{"compound": "bare monoclinic HfO2(-111)", "system": "C atom (bonded to 2 C and 2 Co) of intact adsorbed dicobalt hexacarbonyl tert-butylacetylene, coverage 0.76 per nm²", "method": "PBEsol ΔSCF on r2SCAN+rVV10 geometries", "remark": "not checked against measurements; at best metastable, as a reacted form is lower; less sure, as electrons probably drifted into a level that the hole pulls down", "core-level C 1s binding-energy shift (relative to C bonded to 2 C and 2 Co in gaseous CCTBA) [eV]": -1.22}
{"compound": "SiO2(101) (α-cristobalite, single SiOH: 4.9 nm⁻²)", "system": "C atom (in C4H11NSi; bonded to 3 H and N; one of 2 alike) of the adsorbed product of the step O-SiMe2(NMe2)* + H → O-SiMe(NMe2)(CH2)* + H2 (earlier: SiMe2(NMe2)2 binds at O-H and loses NMe2 as HNMe2), at a coverage of 0.61/nm²", "method": "PBEsol ΔSCF on r2SCAN+rVV10 geometries", "remark": "not checked against measurements; the product may have lower forms", "C 1s core-electron binding energy shift (ΔCEBE) from C with 3 H and one N as bonded neighbors in an isolated Me2Si(NMe2)2 molecule [eV]": 0.15}